{"compound": "reaction CH2N* → CH2* + N* on Si-terminated ZrSi2(021) (axes c < a < b)", "method": "harmonic transition-state theory on optB88-vdW//rev-vdW-DF2", "remark": "the same calculation in rev-vdW-DF2 missed its lab check on barriers", "lg(k_fwd/s⁻¹) at 200 °C": 5.2, "lg(k_fwd/s⁻¹) at 300 °C": 6.6, "lg(k_fwd/s⁻¹) at 400 °C": 7.6, "log10 of the site-normalized backward rate constant in s⁻¹ at unit coverages, 300 °C": 0.7}
{"compound": "Ti2N", "space_group": "P42/mnm", "system": "Sn migration by the vacancy mechanism, on Ti's site, paired with a vacancy of Ti", "method": "PBEsol on r2SCAN geometries", "remark": "not checked against measurements; the host rearranges differently round the pair and the lone vacancy", "solute–vacancy binding energy (positive = attractive) [eV]": 1.60}
{"compound": "a-InGaZnO₄ cooled at a rate of 3 × 10¹² K/s", "system": "Ga atom (bonded to 4 O; 3.94 Å from the defect) at an O vacancy (charge 0; the missing O was bonded to 2 In and 1 Ga; nearest metals Ga at 1.5 Å, In at 1.8 Å, In at 2.4 Å, Zn at 3.2 Å and Zn at 3.2 Å)", "method": "HSE06 on r2SCAN geometries", "remark": "such values missed their lab check; a learned potential made the glass", "nuclear quadrupole coupling constant C_Q of ⁷¹Ga [MHz]": -3.2}
{"compound": "gaseous ZnCl⁺", "system": "singlet, cation of: zinc monochloride", "method": "ωB97X-D3(BJ)", "Zn partial atomic charge (Hirshfeld) [e]": 1.06, "Cl partial atomic charge (Hirshfeld) [e]": -0.06}
{"compound": "dinickel silicide", "space_group": "Pnma", "system": "interstitial Si", "method": "r2SCAN + transition-state theory with r2SCAN vibrations", "remark": "this method missed its lab check on diffusion in compounds; its lowest form is Si on Ni's site plus Ni interstitial", "base-10 logarithm of the a-axis defect diffusivity in cm²/s at 300 °C": -9.4}
{"compound": "neutral Ne atom interacting with a neutral S atom in vacuum", "system": "lowest electronic state found, spin-unrestricted", "method": "scalar-relativistic r2SCAN", "⟨S^2⟩ at 0.1 Å separation": 2.00, "⟨S^2⟩ at 0.125 Å separation": 2.00, "⟨S^2⟩ at 0.15 Å separation": 2.00, "⟨S^2⟩ at 0.2 Å separation": 2.00, "⟨S^2⟩ at 0.25 Å separation": 2.00, "⟨S^2⟩ at 0.3 Å separation": 2.00}
{"compound": "hydroxylated (101) face of α-cristobalite (SiO₂) bearing 4.9 Q³ silanols per nm²", "system": "etch step (*O)3Si(CH3) + HCl(g) → (*O)3SiCl + CH4(g) (HCl replacing CH3), 1.63 nm² cell", "method": "transition-state theory on HSE06-D3(BJ)//r2SCAN+rVV10", "remark": "r2SCAN+rVV10 missed its lab check on barriers", "log₁₀[r(1 Torr, 25 °C)/s⁻¹] for reaction from the gas phase (r per free site)": -26.2, "log₁₀[r(1 Torr, 250 °C)/s⁻¹] for reaction from the gas phase (r per free site)": -13.7, "log₁₀[r(1 Torr, 600 °C)/s⁻¹] for reaction from the gas phase (r per free site)": -7.0, "common logarithm of the rate coefficient in s⁻¹ for crossing the barrier from the adsorbed state at 25 °C": -22.4, "common logarithm of the rate coefficient in s⁻¹ for crossing the barrier from the adsorbed state at 250 °C": -7.4, "common logarithm of the rate coefficient in s⁻¹ for crossing the barrier from the adsorbed state at 600 °C": 0.5}
{"compound": "product complex of the gas-phase reaction HfCp2Cl2 + Si(OH)(NH2)3 → Hf(OSi(NH2)3)CpCl2 + CpH", "system": "singlet; second reactant: a molecular model of a silanol on nitride; surface modeled: silicon nitride", "method": "ωB97M-V//ωB97X-D3(BJ)", "remark": "not checked against measurements", "enthalpy minus the summed enthalpies of the isolated reactants, all at 298 K [kJ/mol]": -51.1}
{"compound": "layered hexagonal (held flat) AlN with Gd on 8.33% of the cation sites", "system": "clamped to the wurtzite phase's (0001) plane at -2% biaxial strain, one quasi-random Al44Gd4N48 cell", "method": "DFT (LDA)", "remark": "not checked against measurements", "a [angstrom]": 3.088, "c-axis lattice constant [angstrom]": 4.627}
{"compound": "H₅Li₄Rh", "space_group": "I4/mmm", "system": "r2SCAN structure", "method": "r2SCAN + Boltzmann transport with a constant mean free path", "remark": "this method missed its lab check", "apparent carrier concentration from the magnitude of the mean Hall coefficient at 295 K [×10²² cm⁻³]": 2.93, "Hall-effect mobility at 295 K per nm of carrier mean free path [cm² V⁻¹ s⁻¹]": 1.17}
{"compound": "CsCl-type AlOs", "method": "DFT-PBEsol", "lattice constant a [angstrom]": 2.9927, "measured": "a = 3.005 Å (CsCl type)"}
{"compound": "the gas-phase dissociation BBrI → BI + Br", "method": "CCSD(T)//ωB97X-D3(BJ)", "remark": "not checked against measurements", "BDE(0 K) [eV]": 2.78}